Calculated properties

reconstructed F/NH-containing amorphous Si3N4 with 5.2 nm⁻² of adsorbed HF, 1.16 nm² cell by r²SCAN+rVV10 (remark: a rebuilt layer, which a real surface needn't reach; from a provisional projection; one patch of a glass that a learned potential made) -> ⟨ICOHP⟩ of intact Si–N back bonds, before modification, surface Si sites taking up 1 added F -7.86 eV, average Si-N back-bond ICOHP after surface modification (unbroken bonds, surface Si with 1 added F) -7.93 eV
initially bare cubic TaN(100), after adsorbing 1.3 H per nm², 0.77 nm² cell by r²SCAN+rVV10 (remark: from a provisional projection; the starting surface has a lower form) -> ⟨ICOHP⟩ of intact Ta–N back bonds, before modification, surface Ta sites taking up 1 added H -4.08 eV, average Ta-N back-bond ICOHP after surface modification (unbroken bonds, surface Ta with 1 added H) -3.58 eV
GaN(10-10) with one OH on each top Ga and one H on each top N, after 6.1 OH per nm² are replaced by Cl, 0.99 nm² cell by r²SCAN+rVV10 (remark: from a provisional projection) -> ⟨ICOHP⟩ of intact Ga–N back bonds, before modification, surface Ga sites taking up 1 added Cl -5.52 eV, average Ga-N back-bond ICOHP after surface modification (unbroken bonds, surface Ga with 1 added Cl) -5.46 eV
H-adsorbed ZrN(100) (θ = 14.3 H/nm², initially adsorbate-free surface), 0.84 nm² cell by r²SCAN+rVV10 (remark: a rebuilt layer, which a real surface needn't reach; from a provisional projection) -> ⟨ICOHP⟩ of intact Zr–N back bonds, before modification, surface Zr sites taking up 2 added H -3.71 eV, average Zr-N back-bond ICOHP after surface modification (unbroken bonds, surface Zr with 2 added H) -3.57 eV